DFT results

In4AsP2Sb in I-42m by r2SCAN (remark: doubtful: it includes the strain energy of another functional's geometry) => formation energy referenced to the I-42m phases of In4P3Sb and In4As3Sb 7.090 meV/atom